Computed values

## CeOs$_2$RhB$_2$ (Cmmm, No. 65)
r²SCAN results
volumetric mass density: 13.34 g/cc
E$_{compound}$ − E$_{competing}$ phases: 19 meV/atom
cohesive energy E$_c$: 6.88 eV atom⁻¹
DOS at E$_F$: 0.78 per eV per atom

## Sb$_2$OSe$_2$ (P4/nmm, No. 129)
rev-vdW-DF2 results
volumetric mass density: 6.17 g/cc
E$_{compound}$ − E$_{competing}$ phases: 65 meV/atom
DOS at E$_F$: 0.01 per eV per atom

## Sc6O5 (C2/m)
r²SCAN results
volumetric mass density: 4.37 g/cc
E$_{compound}$ − E$_{competing}$ phases: 72 meV/atom
cohesive energy E$_c$: 6.34 eV atom⁻¹
DOS at E$_F$: 0.47 per eV per atom

## BaCaTi2O6 (Amm2)
r²SCAN results
volumetric mass density: 4.82 g/cc
E$_{compound}$ − E$_{competing}$ phases: 31 meV/atom
cohesive energy E$_c$: 6.45 eV atom⁻¹

## BaAgO$_2$ (P4/mmm, No. 123)
r²SCAN results
volumetric mass density: 6.87 g/cc
E$_{compound}$ − E$_{competing}$ phases: -17 meV/atom
cohesive energy E$_c$: 4.27 eV atom⁻¹
DOS at E$_F$: 0.15 per eV per atom

## Th4B2C5 (C2/m)
r²SCAN results
volumetric mass density: 9.71 g/cc
E$_{compound}$ − E$_{competing}$ phases: -5 meV/atom
cohesive energy E$_c$: 7.26 eV atom⁻¹
DOS at E$_F$: 0.18 per eV per atom

## KCuS (Pnma, No. 62)
r2SCAN+rVV10 results
volumetric mass density: 2.61 g/cc
E$_{compound}$ − E$_{competing}$ phases: 24 meV/atom
cohesive energy E$_c$: 3.54 eV atom⁻¹

## BaIBr (Pnma)
r2SCAN+rVV10 results
volumetric mass density: 5.16 g/cc
E$_{compound}$ − E$_{competing}$ phases: -46 meV/atom
cohesive energy E$_c$: 4.09 eV atom⁻¹
experiment: BaIBr (Pnma): density = 5.2 g/cm³ (single crystal, Eu-doped)